First-principles data

| Compound | System | Method | Remark | Mean O 1s ΔBE (initial state, same atoms, defective minus defect-free) [eV] |
|---|---|---|---|---|
| InGaZnO4 in the amorphous state | 13 O atoms (those within 4 Å of the defect) at an O vacancy holding one H (charge -1; as H on metal; the missing O was bonded to 1 Ga and 2 Zn; nearest metals Zn at 1.9 Å, Ga at 2.0 Å, Zn at 2.1 Å, Ga at 2.6 Å and Zn at 2.9 Å) | r²SCAN | not checked against measurements; a learned potential made the glass; metals trap two of the electrons, and in HSE06 such forms are almost never as stable as charge +1; includes a lasting rearrangement of the glass; without the cell's charged background, about 0.2 eV higher per unit of positive charge | 0.03 |